Within transition-state theory on PBEsol with r2SCAN+rVV10's prefactor, a single Co adatom on two layers of pseudomorphic Zn on Cu(111) (remark: not checked against measurements; the added element's arrangement is assumed; only a scale, as the barrier is under 3 kT) is found to have a rate per path of hopping in the easiest direction (400 °C) of 1.2e+11 s⁻¹.